- body-centered cubic Na(100) on top of cubic ZrC(100): r2SCAN+rVV10 ideal work of separation 0.897 J/m², shortest distance across the interface 2.51 Å, contact potential V$_c$ -1.44 eV